Computed values

DFT (LDA) run on TiSi3O8 (Cmmm) finished: mh* (harmonic average over directions) = 1.534 m₀
DFT (PBEsol) run on Lu2BeP2S (P-6m2) finished: mh* (harmonic average over directions) = 0.376 m₀
DFT (PBE) run on K2TaNbO6 (P4mm), +1.6% biaxial strain in the (001) plane, other dimensions held (remark: doubtful) finished: mh* (harmonic average over directions) = 1.596 m₀
rev-vdW-DF2 run on WMoS2Se2 (Pm) finished: mh* (harmonic average over directions) = 0.836 m₀
DFT (PBEsol) run on Rb2AgInCl6 double perovskite (Fm-3m), -1.5% biaxial strain in the (001) plane, other dimensions held (remark: doubtful) finished: mh* (harmonic average over directions) = 0.568 m₀
DFT (PBEsol) run on Sc2AlN3 (P-3m1), +2% uniaxial strain along [11-20], other dimensions held (remark: doubtful: the gap is so narrow that the bands may be inverted) finished: mh* (harmonic average over directions) = 0.424 m₀
DFT (PBE) run on Zn6S3Se2Te (P3m1) (remark: doubtful: the gap is so narrow that the bands may be inverted) finished: mh* (harmonic average over directions) = 0.267 m₀
PBEsol+D3(BJ) run on CdZn3O4 (Cm) (remark: doubtful: the gap is so narrow that the bands may be inverted) finished: mh* (harmonic average over directions) = 0.207 m₀
DFT (LDA) run on SiGeN2O (P21) (remark: doubtful) finished: mh* (harmonic average over directions) = 1.917 m₀
DFT (PBE) run on orthorhombic ScLaO3 (Pnma), +1% (001) biaxial strain finished: mh* (harmonic average over directions) = 1.532 m₀
DFT (PBE) run on ordered K0.5Li0.5NbO3 (R3m), R3m ordering, 70% unlike pairs finished: mh* (harmonic average over directions) = 2.222 m₀, highest zone-center phonon frequency of the computed cell = 894.8 cm^-1, total energy with respect to the R3-ordered phase = 189.8 meV/atom
AM05 run on AlBi2ScO6 (R3), (0001) plane strained biaxially by +3%, remaining dimensions unchanged finished: mh* (harmonic average over directions) = 3.284 m₀
DFT (PBE) run on K3SbTe4 (R3c), -0.8% uniaxial deformation along [11-20] finished: mh* (harmonic average over directions) = 0.936 m₀, elastic strain energy = 0.034 meV/atom, uniaxial normal stress (compression negative) = -0.029 GPa
DFT (PBE) run on PbCs2S3 (Cmcm) (remark: doubtful) finished: mh* (harmonic average over directions) = 0.812 m₀
DFT (LDA) run on SnCdS2 (R3m), -0.75% uniaxial deformation along [1-100] (remark: doubtful: the gap is so narrow that the bands may be inverted) finished: mh* (harmonic average over directions) = 0.212 m₀
PW91 run on β-Si3N4 (P63/m), +2% biaxial strain in the (10-10) plane, other dimensions held finished: mh* (harmonic average over directions) = 0.999 m₀
DFT (LDA) run on NaAsF6 (Fm-3m) (remark: doubtful) finished: mh* (harmonic average over directions) = 4.578 m₀
BLYP run on ZnAu2SiS4 (I-42m) (remark: doubtful) finished: mh* (harmonic average over directions) = 0.235 m₀
PBEsol+U run on Sn2Mg3O5 (I4/mmm) finished: mh* (harmonic average over directions) = 0.856 m₀
r2SCAN+rVV10 run on Hf2CaPbO6 (I-42m) finished: mh* (harmonic average over directions) = 1.299 m₀
DFT (LDA) run on V2O5 (Pmmn), -1% uniaxial deformation along [100] finished: mh* (harmonic average over directions) = 1.786 m₀, elastic strain energy = 0.832 meV/atom, uniaxial normal stress (compression negative) = -2.245 GPa
DFT (r2SCAN) run on MgLaYO4 (I4mm) (remark: doubtful) finished: mh* (harmonic average over directions) = 1.715 m₀
DFT (PBEsol) run on hexagonal InGaO3 (P63/mmc), at 6 GPa finished: mh* (harmonic average over directions) = 1.557 m₀
DFT (LDA) run on SnSiC2 (P63mc), +1.5% shear strain between [1-100] and [0001] finished: mh* (harmonic average over directions) = 0.482 m₀